First-principles data

r2SCAN+rVV10 gives Rb₂Zn₅Sb₄ (Cmcm, no. 63) a first-neighbor distance r(Zn–Sb) of 2.64 Å and a first-neighbor distance r(Rb–Zn) of 3.60 Å.
r²SCAN predicts that Ce₂SmY₃N₆ (C2/m, no. 12) has a first-neighbor distance r(Y–N) of 2.45 Å, a first-neighbor distance r(Ce–N) of 2.50 Å and a first-neighbor distance r(Sm–N) of 2.52 Å.
r²SCAN predicts that Cu₃TaNbO₈ (P1, no. 1) has a first-neighbor distance r(Nb–O) of 1.85 Å, a first-neighbor distance r(Ta–O) of 1.86 Å and a first-neighbor distance r(Cu–O) of 1.91 Å.
r²SCAN gives TbLuCu₂O₂Se₂ (P4mm, no. 99) a first-neighbor distance r(Lu–O) of 2.19 Å, a first-neighbor distance r(Tb–O) of 2.25 Å and a first-neighbor distance r(Cu–Se) of 2.50 Å.
r2SCAN+rVV10 predicts that NaBaYBr₆ (P-31c, no. 163) has a first-neighbor distance r(Y–Br) of 2.80 Å, a first-neighbor distance r(Na–Br) of 2.91 Å and a first-neighbor distance r(Ba–Br) of 3.21 Å.
r2SCAN+rVV10 predicts that Ba₂RhZnN (P4/mmm, no. 123) has a first-neighbor distance r(Rh–N) of 1.89 Å, a first-neighbor distance r(Ba–N) of 2.86 Å and a first-neighbor distance r(Ba–Zn) of 3.43 Å.
r2SCAN+rVV10 gives K₂MgNpSe₄ (P2/m, no. 10) a first-neighbor distance r(Np–Se) of 2.79 Å, a first-neighbor distance r(Mg–Se) of 2.81 Å and a first-neighbor distance r(K–Se) of 3.24 Å.
r²SCAN predicts that Sc₅SnSi₂ (I4/mcm, no. 140) has a first-neighbor distance r(Sc–Si) of 2.75 Å, a nearest-neighbour spacing d(Si–Si) of 2.75 Å and a first-neighbor distance r(Sc–Sn) of 3.05 Å.
r²SCAN predicts that Sc₂Ir₂Ga₃ (C2/m, no. 12) has a first-neighbor distance r(Ir–Ga) of 2.53 Å and a first-neighbor distance r(Sc–Ir) of 2.80 Å.
r²SCAN gives FeCo₂AlC (P4/mmm, no. 123) a first-neighbor distance r(Co–C) of 1.85 Å, a first-neighbor distance r(Fe–C) of 1.88 Å and a first-neighbor distance r(Fe–Al) of 2.62 Å.
r2SCAN+U predicts that Li₂CaNiF₆ (R3, no. 146) has a first-neighbor distance r(Li–F) of 1.90 Å, a first-neighbor distance r(Ni–F) of 2.01 Å and a first-neighbor distance r(Ca–F) of 2.21 Å.
r²SCAN gives Ba₃MgIr₂O₉ (P-3m1, no. 164) a first-neighbor distance r(Ir–O) of 1.94 Å, a first-neighbor distance r(Mg–O) of 2.10 Å and a first-neighbor distance r(Ba–O) of 2.84 Å.
r2SCAN+rVV10 gives Ba₂In₃Bi₄ (Cmce, no. 64) a first-neighbor distance r(In–Bi) of 3.02 Å and a first-neighbor distance r(Ba–Bi) of 3.68 Å.
r²SCAN predicts that Ba₂LaBiO₆ (P2₁/c, no. 14) has a first-neighbor distance r(Bi–O) of 2.11 Å, a first-neighbor distance r(La–O) of 2.36 Å and a first-neighbor distance r(Ba–O) of 2.72 Å.
r2SCAN+U predicts that Ba₃YFe₂O₉ (P-3m1, no. 164) has a first-neighbor distance r(Fe–O) of 1.88 Å, a first-neighbor distance r(Y–O) of 2.21 Å and a first-neighbor distance r(Ba–O) of 2.80 Å.
r2SCAN+rVV10 gives C₁₁H₁₁CuN₃O₈ (P-1, no. 2) a first-neighbor distance r(Cu–N) of 1.93 Å.
r2SCAN+rVV10 predicts that K₂CuMgCl₅ (Cmc2₁, no. 36) has a first-neighbor distance r(Cu–Cl) of 2.21 Å, a first-neighbor distance r(Mg–Cl) of 2.43 Å and a first-neighbor distance r(K–Cl) of 3.02 Å.
r²SCAN predicts that Hf₂TiAu (P4/mmm, no. 123) has a first-neighbor distance r(Hf–Au) of 2.96 Å and a first-neighbor distance r(Hf–Ti) of 2.98 Å.
r²SCAN predicts that V₃Rh₄Ge (P2₁, no. 4) has a nearest-neighbour spacing d(V–V) of 2.52 Å, a first-neighbor distance r(V–Ge) of 2.54 Å and a first-neighbor distance r(Rh–Ge) of 2.56 Å.
r²SCAN predicts that CuGaSn (R-3m, no. 166) has a first-neighbor distance r(Cu–Ga) of 2.47 Å and a first-neighbor distance r(Cu–Sn) of 2.64 Å.
r²SCAN predicts that Y₂Ru₃Si (P6₃/mmc, no. 194) has a first-neighbor distance r(Ru–Si) of 2.60 Å and a first-neighbor distance r(Y–Ru) of 3.01 Å.
r²SCAN gives Ce₃V₂N₆ (I4/mmm, no. 139) a first-neighbor distance r(V–N) of 1.84 Å and a first-neighbor distance r(Ce–N) of 2.40 Å.
r²SCAN predicts that Pr2W2O9 (P21/c) has a first-neighbor distance r(W–O) of 1.79 Å and a first-neighbor distance r(Pr–O) of 2.38 Å.
r²SCAN predicts that Na₂CaGdF₈ (I-4m2, no. 119) has a first-neighbor distance r(Gd–F) of 2.28 Å, a first-neighbor distance r(Ca–F) of 2.34 Å and a first-neighbor distance r(Na–F) of 2.39 Å.
r2SCAN+rVV10 gives Rb₄Nb₂OS₁₀ (Pca2₁, no. 29) a first-neighbor distance r(Nb–O) of 1.76 Å, a nearest-neighbour spacing d(S–S) of 2.07 Å, a first-neighbor distance r(Nb–S) of 2.25 Å, a first-neighbor distance r(Rb–O) of 2.78 Å and a first-neighbor distance r(Rb–S) of 3.18 Å.
r²SCAN predicts that Hf₃Zn₅ (Cmcm, no. 63) has a nearest-neighbour spacing d(Zn–Zn) of 2.53 Å and a first-neighbor distance r(Hf–Zn) of 2.67 Å.
r2SCAN+rVV10 gives CsKO (R3m, no. 160) a first-neighbor distance r(K–O) of 2.63 Å and a first-neighbor distance r(Cs–O) of 2.85 Å.
r²SCAN predicts that LaSc₄Al₅ (P4/mmm, no. 123) has a first-neighbor distance r(Sc–Al) of 2.91 Å and a first-neighbor distance r(La–Al) of 3.29 Å.
r2SCAN+rVV10 predicts that Pd2CrTe6 (C2/m) has a first-neighbor distance r(Pd–Te) of 2.67 Å and a first-neighbor distance r(Cr–Te) of 2.71 Å.
r²SCAN gives Ti₂Ru₃Sn (P4/mmm, no. 123) a first-neighbor distance r(Ti–Ru) of 2.65 Å and a first-neighbor distance r(Ru–Sn) of 2.75 Å.
r²SCAN predicts that Na₂FeSe₂ (Ibam, no. 72) has a first-neighbor distance r(Fe–Se) of 2.46 Å and a first-neighbor distance r(Na–Se) of 2.94 Å.
r²SCAN gives LaRu2B2 (Fddd) a first-neighbor distance r(Ru–B) of 2.10 Å and a first-neighbor distance r(La–B) of 2.95 Å.